Q: What does HSE06 on r2SCAN+rVV10 geometries give for polar orthorhombic (Pca21) Hf0.5Zr0.5O2 with Ga on 12.5% of the cation sites and compensating vacancies on 3.12% of the O sites ((001) film at 0% biaxial strain, one quasi-random Hf14Zr14Ga4O62 cell, lowest unconstrained path found for polarization reversal in 32 formula units)?
A: The theoretical band gap (at the transition state) is 5.31 eV.

Q: What does r2SCAN meta-GGA give for single-layer CuInP2Se6 with the CuInP2S6 structure (with +4% strain applied biaxially, initialized polar and then relaxed, upward dipole) (remark: not checked against measurements)?
A: The theoretical band gap is 0.98 eV.